DFT results

When a substitutional fluorine impurity (F_O) in an amorphous oxide of In and Zn in the atomic ratio 1:3 (on a fourfold-coordinated O site with Zn (1.99, 2.02 Å) and In (2.13, 2.30 Å) neighbors in the defect-free host) is calculated with hybrid DFT (HSE06) (remark: a learned potential made the glass; not checked against measurements; one site in one model), the reaction energy ΔE for V_O (charge 0) + ½F2 → filled site (charge +1) with EF at the conduction band minimum (negative if favourable) is -3.99 eV and the reaction energy ΔE for V_O (charge +2) + ½F2 → filled site (charge +1) with EF at the conduction band minimum (negative if favourable) is -3.72 eV.
When N_O in amorphous In-Ga-Zn-O (In:Ga:Zn = 2:1:1) (on a fourfold-coordinated O site with In neighbors at 2.10, 2.17, 2.19 and 2.38 Å in the defect-free host) is calculated with HSE06 (relaxed in HSE06) (remark: a learned potential made the glass; not checked against measurements, and a related check on crystals missed; one site in one model), the reaction energy ΔE for V_O (charge 0) + ½N2 → filled site (charge -1) with EF at the conduction band minimum (negative if favourable) is -0.01 eV and the reaction energy ΔE for V_O (charge +2) + ½N2 → filled site (charge -1) with EF at the conduction band minimum (negative if favourable) is -0.79 eV.
We ran HSE06 (relaxed in HSE06) on Cl on O's site in amorphous InGaZnO4 of low density (4.75 g/cm³) (at an O site originally bonded to Ga at 1.82 Å, In at 2.06 Å, In at 2.11 Å) (remark: a learned potential made the glass; not checked against measurements; one site in one model; a lower form of another sort isn't counted) and found that its reaction energy ΔE for V_O (charge 0) + ½Cl2 → filled site (charge +1) with EF at the conduction band minimum (negative if favourable) is -1.07 eV and its reaction energy ΔE for V_O (charge +2) + ½Cl2 → filled site (charge +1) with EF at the conduction band minimum (negative if favourable) is -1.67 eV.
We ran HISS on a substitutional chlorine impurity (Cl_O) in an amorphous oxide of Ga and Zn in the atomic ratio 1:2 (O site with Ga–O = 1.85 Å and Zn–O = 1.97, 2.02, 2.12 Å before defect formation) (remark: a learned potential made the glass; not checked against measurements; one site in one model) and found that its reaction energy ΔE for V_O (charge 0) + ½Cl2 → filled site (charge +1) with EF at the conduction band minimum (negative if favourable) is -1.57 eV and its reaction energy ΔE for V_O (charge +2) + ½Cl2 → filled site (charge +1) with EF at the conduction band minimum (negative if favourable) is -3.00 eV.
When a substitutional nitrogen impurity (N_O) in an amorphous oxide of In and Ga in the atomic ratio 1:1 (site: O, original neighbors: Ga 1.89 Å, Ga 1.92 Å, In 2.16 Å, Ga 2.20 Å) is calculated with DD-PBE0 (remark: a learned potential made the glass; not checked against measurements, and a related check on crystals missed; one site in one model), the reaction energy ΔE for V_O (charge 0) + ½N2 → filled site (charge -1) with EF at the conduction band minimum (negative if favourable) is 0.13 eV and the reaction energy ΔE for V_O (charge +2) + ½N2 → filled site (charge -1) with EF at the conduction band minimum (negative if favourable) is -0.43 eV.
When N_O in amorphous In-Ga-Zn-O (In:Ga:Zn = 1:4:1) (on a threefold-coordinated O site with Ga (1.82, 1.83 Å) and Zn (2.02 Å) neighbors in the pristine host) is calculated with DD-PBE0 (remark: a learned potential made the glass; not checked against measurements, and a related check on crystals missed; one site in one model), the reaction energy ΔE for V_O (charge 0) + ½N2 → filled site (charge -1) with EF at the conduction band minimum (negative if favourable) is -0.54 eV and the reaction energy ΔE for V_O (charge +2) + ½N2 → filled site (charge -1) with EF at the conduction band minimum (negative if favourable) is -3.00 eV.
We ran HISS on F_O in amorphous In-Ga-Zn-O (In:Ga:Zn = 2:1:3) (on a fourfold-coordinated O site with Zn (1.98, 2.08 Å) and In (2.17, 2.22 Å) neighbors in the defect-free host) (remark: a learned potential made the glass; not checked against measurements; one site in one model) and found that its reaction energy ΔE for V_O (charge 0) + ½F2 → filled site (charge +1) with EF at the conduction band minimum (negative if favourable) is -5.05 eV and its reaction energy ΔE for V_O (charge +2) + ½F2 → filled site (charge +1) with EF at the conduction band minimum (negative if favourable) is -5.39 eV.
We ran HISS on N_O in amorphous In-Ga-Zn-O (In:Ga:Zn = 2:1:2) (first shell of the O site before the defect is introduced: Ga at 1.80 Å, Zn at 1.96 Å, In at 2.10 Å) (remark: a learned potential made the glass; not checked against measurements, and a related check on crystals missed; one site in one model) and found that its reaction energy ΔE for V_O (charge 0) + ½N2 → filled site (charge -1) with EF at the conduction band minimum (negative if favourable) is 0.33 eV and its reaction energy ΔE for V_O (charge +2) + ½N2 → filled site (charge -1) with EF at the conduction band minimum (negative if favourable) is -1.04 eV.
We ran HISS on F_O in amorphous In-Ga-Zn-O (In:Ga:Zn = 5:1:6) (O site, original bond lengths Zn–O 1.99 Å, In–O 2.05 Å, Zn–O 2.12 Å, In–O 2.31 Å) (remark: a learned potential made the glass; not checked against measurements; one site in one model) and found that its reaction energy ΔE for V_O (charge 0) + ½F2 → filled site (charge +1) with EF at the conduction band minimum (negative if favourable) is -4.50 eV and its reaction energy ΔE for V_O (charge +2) + ½F2 → filled site (charge +1) with EF at the conduction band minimum (negative if favourable) is -5.67 eV.
When Cl_O in amorphous In-Ga-Zn-O (In:Ga:Zn = 4:2:3) (O site with Zn–O = 2.08 Å and In–O = 2.11, 2.18, 2.21 Å before defect formation) is calculated with hybrid DFT (HSE06) (remark: a learned potential made the glass; not checked against measurements; one site in one model), the reaction energy ΔE for V_O (charge 0) + ½Cl2 → filled site (charge +1) with EF at the conduction band minimum (negative if favourable) is -1.30 eV and the reaction energy ΔE for V_O (charge +2) + ½Cl2 → filled site (charge +1) with EF at the conduction band minimum (negative if favourable) is -1.15 eV.
When F on O's site in amorphous In-Ga-Zn oxide (In:Ga:Zn = 1:3:2) (at an O site originally bonded to Ga at 1.85 Å, Ga at 1.87 Å, Ga at 1.89 Å) is calculated with DD-PBE0 (remark: a learned potential made the glass; not checked against measurements; one site in one model), the reaction energy ΔE for V_O (charge 0) + ½F2 → filled site (charge +1) with EF at the conduction band minimum (negative if favourable) is -2.80 eV and the reaction energy ΔE for V_O (charge +2) + ½F2 → filled site (charge +1) with EF at the conduction band minimum (negative if favourable) is -3.40 eV.
We ran HSE06 (relaxed in HSE06) on Cl_O in amorphous In-Ga-Zn-O (In:Ga:Zn = 1:1:4) (on a threefold-coordinated O site with Ga (1.85, 1.85 Å) and Zn (1.92 Å) neighbors in the pristine host) (remark: a learned potential made the glass; not checked against measurements; one site in one model) and found that its reaction energy ΔE for V_O (charge 0) + ½Cl2 → filled site (charge +1) with EF at the conduction band minimum (negative if favourable) is -1.63 eV and its reaction energy ΔE for V_O (charge +2) + ½Cl2 → filled site (charge +1) with EF at the conduction band minimum (negative if favourable) is -1.96 eV.
When N_O in amorphous In-Ga-Zn-O (In:Ga:Zn = 10:1:1) (parent site O, CN = 3: Ga (1.84 Å), In (2.04 Å), In (2.14 Å)) is calculated with HSE06 (relaxed in HSE06) (remark: a learned potential made the glass; not checked against measurements, and a related check on crystals missed; one site in one model), the reaction energy ΔE for V_O (charge 0) + ½N2 → filled site (charge -1) with EF at the conduction band minimum (negative if favourable) is 0.94 eV and the reaction energy ΔE for V_O (charge +2) + ½N2 → filled site (charge -1) with EF at the conduction band minimum (negative if favourable) is 1.00 eV.
We ran DD-PBE0 on nitrogen incorporated in place of oxygen in the amorphous Ga2O3 network (Ga–O bond distances of 1.90, 1.90 and 1.98 Å at this oxygen site before the defect is introduced) (remark: a learned potential made the glass; not checked against measurements, and a related check on crystals missed; one site in one model) and found that its reaction energy ΔE for V_O (charge 0) + ½N2 → filled site (charge -1) with EF at the conduction band minimum (negative if favourable) is -1.70 eV and its reaction energy ΔE for V_O (charge +2) + ½N2 → filled site (charge -1) with EF at the conduction band minimum (negative if favourable) is -4.02 eV.
When F on O's site in amorphous In-Ga-Zn oxide (In:Ga:Zn = 1:1:2) (at an O site originally bonded to Zn at 1.92 Å, Zn at 1.95 Å, In at 2.11 Å) is calculated with DFT (r2SCAN) (remark: a learned potential made the glass; not checked against measurements; one site in one model), the reaction energy ΔE for V_O (charge 0) + ½F2 → filled site (charge +1) with EF at the conduction band minimum (negative if favourable) is -4.49 eV and the reaction energy ΔE for V_O (charge +2) + ½F2 → filled site (charge +1) with EF at the conduction band minimum (negative if favourable) is -4.42 eV.
We ran DD-PBE0 on a substitutional nitrogen impurity (N_O) in an amorphous oxide of In and Ga in the atomic ratio 3:1 (parent site O, CN = 3: Ga (1.82 Å), In (2.23 Å), In (2.24 Å)) (remark: a learned potential made the glass; not checked against measurements, and a related check on crystals missed; one site in one model) and found that its reaction energy ΔE for V_O (charge 0) + ½N2 → filled site (charge -1) with EF at the conduction band minimum (negative if favourable) is 0.19 eV and its reaction energy ΔE for V_O (charge +2) + ½N2 → filled site (charge -1) with EF at the conduction band minimum (negative if favourable) is -0.57 eV.
When N_O in amorphous In-Ga-Zn-O (In:Ga:Zn = 5:1:3) (O site with Zn–O = 2.10 Å and In–O = 2.10, 2.12, 2.33 Å before defect formation) is calculated with HISS (remark: a learned potential made the glass; not checked against measurements, and a related check on crystals missed; one site in one model), the reaction energy ΔE for V_O (charge 0) + ½N2 → filled site (charge -1) with EF at the conduction band minimum (negative if favourable) is 0.29 eV and the reaction energy ΔE for V_O (charge +2) + ½N2 → filled site (charge -1) with EF at the conduction band minimum (negative if favourable) is -0.17 eV.
When Cl on O's site in amorphous Ga-Zn oxide (Ga:Zn = 1:5) (at an O site originally bonded to Zn at 1.90 Å, Zn at 1.95 Å, Zn at 1.99 Å, Zn at 2.06 Å) is calculated with DFT (r2SCAN) (remark: a learned potential made the glass; not checked against measurements; one site in one model), the reaction energy ΔE for V_O (charge 0) + ½Cl2 → filled site (charge +1) with EF at the conduction band minimum (negative if favourable) is -2.46 eV and the reaction energy ΔE for V_O (charge +2) + ½Cl2 → filled site (charge +1) with EF at the conduction band minimum (negative if favourable) is -2.51 eV.
We ran DD-PBE0 on a substitutional fluorine impurity (F_O) in an amorphous oxide of In and Zn in the atomic ratio 5:1 (on a fourfold-coordinated O site with In neighbors at 2.08, 2.17, 2.28 and 2.29 Å in the defect-free host) (remark: a learned potential made the glass; not checked against measurements; one site in one model) and found that its reaction energy ΔE for V_O (charge +2) + ½F2 → filled site (charge +1) with EF at the conduction band minimum (negative if favourable) is -3.17 eV.
We ran DFT (r2SCAN) on a substitutional fluorine impurity (F_O) in an amorphous oxide of Ga and Zn in the atomic ratio 1:1 (on a threefold-coordinated O site with Ga (1.84, 1.89 Å) and Zn (1.91 Å) neighbors in the pristine host) (remark: a learned potential made the glass; not checked against measurements; one site in one model; includes a lasting rearrangement of the glass) and found that its reaction energy ΔE for V_O (charge 0) + ½F2 → filled site (charge +1) with EF at the conduction band minimum (negative if favourable) is -4.08 eV and its reaction energy ΔE for V_O (charge +2) + ½F2 → filled site (charge +1) with EF at the conduction band minimum (negative if favourable) is -4.94 eV.
We ran DFT (r2SCAN) on F_O in amorphous In-Ga-Zn-O (In:Ga:Zn = 1:2:1) (O site, d(O–Zn) = 1.93, 1.94, 2.01 Å and d(O–Ga) = 2.02 Å in the defect-free cell) (remark: a learned potential made the glass; not checked against measurements; one site in one model) and found that its reaction energy ΔE for V_O (charge 0) + ½F2 → filled site (charge +1) with EF at the conduction band minimum (negative if favourable) is -4.95 eV and its reaction energy ΔE for V_O (charge +2) + ½F2 → filled site (charge +1) with EF at the conduction band minimum (negative if favourable) is -4.27 eV.
We ran DFT (r2SCAN) on N on O's site in amorphous Ga-Zn oxide (Ga:Zn = 5:1) (at an O site originally bonded to Ga at 1.83 Å, Ga at 1.84 Å, Ga at 1.92 Å) (remark: a learned potential made the glass; not checked against measurements, and a related check on crystals missed; one site in one model) and found that its reaction energy ΔE for V_O (charge 0) + ½N2 → filled site (charge -1) with EF at the conduction band minimum (negative if favourable) is -0.61 eV and its reaction energy ΔE for V_O (charge +2) + ½N2 → filled site (charge -1) with EF at the conduction band minimum (negative if favourable) is -2.60 eV.
When a substitutional nitrogen impurity (N_O) in an amorphous oxide of In and Zn in the atomic ratio 1:1 (parent site O, CN = 3: Zn (1.95 Å), In (2.05 Å), In (2.11 Å)) is calculated with HISS (remark: a learned potential made the glass; not checked against measurements, and a related check on crystals missed; one site in one model), the reaction energy ΔE for V_O (charge 0) + ½N2 → filled site (charge -1) with EF at the conduction band minimum (negative if favourable) is 0.52 eV and the reaction energy ΔE for V_O (charge +2) + ½N2 → filled site (charge -1) with EF at the conduction band minimum (negative if favourable) is -0.06 eV.
When F on O's site in amorphous In-Ga-Zn oxide (In:Ga:Zn = 3:1:2) (at an O site originally bonded to In at 2.03 Å, In at 2.05 Å, In at 2.08 Å) is calculated with hybrid DFT (HSE06) (remark: a learned potential made the glass; not checked against measurements; one site in one model), the reaction energy ΔE for V_O (charge 0) + ½F2 → filled site (charge +1) with EF at the conduction band minimum (negative if favourable) is -4.24 eV and the reaction energy ΔE for V_O (charge +2) + ½F2 → filled site (charge +1) with EF at the conduction band minimum (negative if favourable) is -5.26 eV.
We ran HSE06 (relaxed in HSE06) on F on O's site in amorphous In-Ga-Zn oxide (In:Ga:Zn = 3:2:1) (at an O site originally bonded to Ga at 1.82 Å, Zn at 1.88 Å, In at 2.14 Å) (remark: a learned potential made the glass; not checked against measurements; one site in one model) and found that its reaction energy ΔE for V_O (charge 0) + ½F2 → filled site (charge +1) with EF at the conduction band minimum (negative if favourable) is -4.46 eV and its reaction energy ΔE for V_O (charge +2) + ½F2 → filled site (charge +1) with EF at the conduction band minimum (negative if favourable) is -4.51 eV.
When a substitutional fluorine impurity (F_O) in an amorphous oxide of In and Zn in the atomic ratio 2:1 (on a fourfold-coordinated O site with In neighbors at 2.07, 2.15, 2.23 and 2.52 Å in the defect-free host) is calculated with HSE06 (relaxed in HSE06) (remark: a learned potential made the glass; not checked against measurements; one site in one model), the reaction energy ΔE for V_O (charge 0) + ½F2 → filled site (charge +1) with EF at the conduction band minimum (negative if favourable) is -4.21 eV and the reaction energy ΔE for V_O (charge +2) + ½F2 → filled site (charge +1) with EF at the conduction band minimum (negative if favourable) is -4.51 eV.
We ran HSE06 (relaxed in HSE06) on a substitutional nitrogen impurity (N_O) in an amorphous oxide of In and Ga in the atomic ratio 1:2 (on a threefold-coordinated O site with Ga (1.84, 1.88 Å) and In (2.17 Å) neighbors in the pristine host) (remark: a learned potential made the glass; not checked against measurements, and a related check on crystals missed; one site in one model) and found that its reaction energy ΔE for V_O (charge 0) + ½N2 → filled site (charge -1) with EF at the conduction band minimum (negative if favourable) is -0.44 eV and its reaction energy ΔE for V_O (charge +2) + ½N2 → filled site (charge -1) with EF at the conduction band minimum (negative if favourable) is 0.87 eV.
When N on O's site in amorphous In-Zn oxide (In:Zn = 1:5) (at an O site originally bonded to Zn at 1.94 Å, Zn at 1.96 Å, Zn at 1.96 Å, Zn at 2.03 Å) is calculated with HSE06 (relaxed in HSE06) (remark: a learned potential made the glass; not checked against measurements, and a related check on crystals missed; one site in one model), the reaction energy ΔE for V_O (charge 0) + ½N2 → filled site (charge -1) with EF at the conduction band minimum (negative if favourable) is 0.52 eV and the reaction energy ΔE for V_O (charge +2) + ½N2 → filled site (charge -1) with EF at the conduction band minimum (negative if favourable) is 0.15 eV.
When a substitutional fluorine impurity (F_O) in an amorphous oxide of In and Ga in the atomic ratio 2:1 (on a threefold-coordinated O site with Ga (1.92, 1.94 Å) and In (2.06 Å) neighbors in the pristine host) is calculated with HSE06 (relaxed in HSE06) (remark: a learned potential made the glass; not checked against measurements; one site in one model; includes a lasting rearrangement of the glass; the glass itself moved as HSE06 relaxed it), the reaction energy ΔE for V_O (charge 0) + ½F2 → filled site (charge +1) with EF at the conduction band minimum (negative if favourable) is -4.44 eV and the reaction energy ΔE for V_O (charge +2) + ½F2 → filled site (charge +1) with EF at the conduction band minimum (negative if favourable) is -3.55 eV.